an N vacancy with added H near the interface of h-BN on monolayer MoS2, 1.8 Å into the h-BN from interface 1
functional: HSE06+D3(BJ)
remark: one site in one model; its depth differs with its charge; this method missed its lab check
isotropic B-11 hyperfine coupling constant of the atom with the largest spin density, charge state +1: 137.6 MHz

SiO2/Si0.75Ge0.25(110) interface with the Si0.75Ge0.25 strained to Si, Si dangling bond (backed by three Si, a centre of the Pb family) with B in place of the Si near the interface, in the Si0.75Ge0.25, 0.8 Å away from interface 2
functional: HSE06
remark: one site in one model; this method missed its lab check
isotropic B-11 hyperfine coupling constant of the atom with the largest spin density, charge state -1: 46.8 MHz